First-principles data

Compound  Space group  System  Functional  Remark  Result
LaGaN2  P3121  -  r²SCAN  -  density 6.457 g/cm³; mean distance to the nearest neighbour 2.053 Å; lattice constant a 5.680 Å; lattice constant c 6.535 Å; mean distance from the Ga site to its 4 nearest neighbours 1.950 Å
Ga3SbAs4  P3m1  -  MACE-MPA-0 (machine-learned potential)  without LO-TO splitting  highest zone-center phonon frequency 244 cm⁻¹
Ba6SnO8  Fm-3m  -1.5% biaxial strain in the (001) plane  GGA-PBEsol  -  mean in-plane stress, positive in tension -2.540 GPa
MgHg2STe2  I-4m2  -  GGA-PBEsol  -  density 6.369 g/cm³; mean distance to the nearest neighbour 2.685 Å; lattice constant a 4.468 Å; lattice constant c 18.62 Å; mean distance from the Mg site to its 4 nearest neighbours 2.768 Å
IrVCaGe2  I-4m2  -  BLYP  -  density of states within about 0.2 eV of the Fermi level 0.750 states/eV per atom; spin polarisation near the Fermi level 55.07 %; largest spin moment on one atom 0.849 μB
ScAl4N5  Immm  -  LAK  -  hole mass (harmonic mean over directions) 0.509 m_e
RbTl3I4  Cmmm  -  GGA-PBEsol  -  elastic Debye temperature 100.3 K
AlCu4Ni2  R3m  -0.8% isotropic strain within the (0001) plane  EAM (force field)  -  energy relative to the unstrained cell 1.092 meV/atom; mean in-plane stress, positive in tension -1.856 GPa
UFe2Si2  I4/mmm  +2.25% biaxial strain in the (001) plane  TM  doubtful  energy relative to the unstrained cell 10.33 meV/atom; mean in-plane stress, positive in tension 6.627 GPa
BiAs7Se12  Pm  -  HSE06+D3(BJ)  -  mean electron effective mass 0.30 electron masses
BiCrTe2  R-3m  at 4.5 gigapascals  GGA-PBEsol  doubtful: a reported test of magnetic order or of stability may not show what is said of it  net magnetic moment 0.00 μB per atom
In2Pt  I4/mcm  -  LDA  doubtful: it includes the strain energy of another functional's geometry  formation energy -0.41 eV per atom